First-principles data

Calculations on TiNbCr4 (F-43m) with r2SCAN yield an a of 6.867 Å, a ρ_calc of 7.154 g/cm^3 and an average nearest-neighbor distance of 2.567 Å.